DFT results

DD-r2SCAN gives Ag on Zn's site next to a vacancy of O in wurtzite ZnO (space group P63mc) (in its lowest form at each charge) (remark: not checked against measurements) a lowest principal value of the elastic dipole (positive if it expands the crystal) (charge +1, Fermi level at the valence band top) of 10.0 eV, a middle principal value of the elastic dipole (positive if it expands the crystal) (charge +1, Fermi level at the valence band top) of 11.9 eV and a highest principal value of the elastic dipole (positive if it expands the crystal) (charge +1, Fermi level at the valence band top) of 12.6 eV.
HSEsol gives a defect pair of germanium replacing aluminum and magnesium replacing aluminum in corundum (Al2O3) (lowest-energy configuration for each charge state) (remark: the pair may not be bound; not checked against measurements) a lowest principal value of the elastic dipole (positive if it expands the crystal) (charge -2, Fermi level at the valence band top) of 9.7 eV, a middle principal value of the elastic dipole (positive if it expands the crystal) (charge -2, Fermi level at the valence band top) of 35.9 eV and a highest principal value of the elastic dipole (positive if it expands the crystal) (charge -2, Fermi level at the valence band top) of 39.4 eV.
DD-r2SCAN gives a defect pair of arsenic replacing nitrogen and magnesium replacing gallium in GaN (lowest-energy configuration for each charge state) (remark: the pair may not be bound; not checked against measurements) a lowest principal value of the elastic dipole (positive if it expands the crystal) (charge -1, Fermi level at the valence band top) of 23.6 eV, a middle principal value of the elastic dipole (positive if it expands the crystal) (charge -1, Fermi level at the valence band top) of 25.3 eV and a highest principal value of the elastic dipole (positive if it expands the crystal) (charge -1, Fermi level at the valence band top) of 25.3 eV.
HSE predicts that a defect pair of phosphorus replacing carbon and titanium replacing silicon in 4H-SiC (lowest-energy configuration for each charge state) (remark: not checked against measurements) has a lowest principal value of the elastic dipole (positive if it expands the crystal) (charge +1, Fermi level at the valence band top) of 6.8 eV, a middle principal value of the elastic dipole (positive if it expands the crystal) (charge +1, Fermi level at the valence band top) of 29.3 eV and a highest principal value of the elastic dipole (positive if it expands the crystal) (charge +1, Fermi level at the valence band top) of 29.3 eV.
r²SCAN predicts that N on O's site next to N on O's site in cubic Y2O3 (space group Ia-3) (in its lowest form at each charge) (remark: the supercell may bias an open shell's anisotropy; not checked against measurements) has a lowest principal value of the elastic dipole (positive if it expands the crystal) (charge +3, Fermi level at the valence band top) of 6.3 eV, a middle principal value of the elastic dipole (positive if it expands the crystal) (charge +3, Fermi level at the valence band top) of 12.0 eV and a highest principal value of the elastic dipole (positive if it expands the crystal) (charge +3, Fermi level at the valence band top) of 15.4 eV.
DD-r2SCAN predicts that Os on Ge's site in rutile GeO2 (space group P42/mnm) (in its lowest form at each charge) (remark: the supercell may bias an open shell's anisotropy; not checked against measurements) has a lowest principal value of the elastic dipole (positive if it expands the crystal) (charge 0) of 5.2 eV, a middle principal value of the elastic dipole (positive if it expands the crystal) (charge 0) of 9.8 eV and a highest principal value of the elastic dipole (positive if it expands the crystal) (charge 0) of 16.8 eV.
HSEsol gives Ca on Ga's site next to Sn on Ga's site in beta-Ga2O3 (space group C2/m) (in its lowest form at each charge) (remark: the supercell may bias an open shell's anisotropy; not checked against measurements) a lowest principal value of the elastic dipole (positive if it expands the crystal) (charge +1, Fermi level at the valence band top) of 13.7 eV, a middle principal value of the elastic dipole (positive if it expands the crystal) (charge +1, Fermi level at the valence band top) of 19.2 eV and a highest principal value of the elastic dipole (positive if it expands the crystal) (charge +1, Fermi level at the valence band top) of 24.3 eV.
DD-r2SCAN predicts that titanium replacing aluminum in rhombohedral LaAlO3 (space group R-3c, no. 167) (lowest-energy configuration for each charge state) (remark: rough, as the host's stress is far from linear; the supercell may bias an open shell's anisotropy; not checked against measurements) has a lowest principal value of the elastic dipole (positive if it expands the crystal) (charge 0) of 9.4 eV, a middle principal value of the elastic dipole (positive if it expands the crystal) (charge 0) of 12.3 eV and a highest principal value of the elastic dipole (positive if it expands the crystal) (charge 0) of 14.0 eV.
HSE gives a defect pair of selenium at a substitutional site and zinc at a substitutional site in Si (lowest-energy configuration for each charge state) a lowest principal value of the elastic dipole (positive if it expands the crystal) (charge +1, Fermi level at the valence band top) of 0.1 eV, a middle principal value of the elastic dipole (positive if it expands the crystal) (charge +1, Fermi level at the valence band top) of 6.6 eV and a highest principal value of the elastic dipole (positive if it expands the crystal) (charge +1, Fermi level at the valence band top) of 7.1 eV.
r²SCAN gives Ca on Al's site next to Li on Al's site in wurtzite AlN (space group P63mc) (in its lowest form at each charge) (remark: the pair may not be bound; not checked against measurements) a lowest principal value of the elastic dipole (positive if it expands the crystal) (charge -3, Fermi level at the valence band top) of -3.9 eV, a middle principal value of the elastic dipole (positive if it expands the crystal) (charge -3, Fermi level at the valence band top) of 35.7 eV and a highest principal value of the elastic dipole (positive if it expands the crystal) (charge -3, Fermi level at the valence band top) of 35.8 eV.
HSE gives a defect pair of tellurium replacing phosphorus and a missing phosphorus atom in GaP (lowest-energy configuration for each charge state) (remark: not checked against measurements) a lowest principal value of the elastic dipole (positive if it expands the crystal) (charge 0) of -8.9 eV, a middle principal value of the elastic dipole (positive if it expands the crystal) (charge 0) of -6.6 eV and a highest principal value of the elastic dipole (positive if it expands the crystal) (charge 0) of 7.5 eV.
HSE predicts that a defect pair of arsenic at a substitutional site and antimony at a substitutional site in Ge (lowest-energy configuration for each charge state) (remark: the pair may not be bound) has a lowest principal value of the elastic dipole (positive if it expands the crystal) (charge +2, Fermi level at the valence band top) of 7.0 eV, a middle principal value of the elastic dipole (positive if it expands the crystal) (charge +2, Fermi level at the valence band top) of 7.3 eV and a highest principal value of the elastic dipole (positive if it expands the crystal) (charge +2, Fermi level at the valence band top) of 7.3 eV.
HSE gives a defect pair of a missing calcium atom and a fluorine self-interstitial in cubic CaF2 (lowest-energy configuration for each charge state) (remark: the supercell may bias an open shell's anisotropy; not checked against measurements) a lowest principal value of the elastic dipole (positive if it expands the crystal) (charge 0) of 3.1 eV, a middle principal value of the elastic dipole (positive if it expands the crystal) (charge 0) of 7.9 eV and a highest principal value of the elastic dipole (positive if it expands the crystal) (charge 0) of 9.1 eV.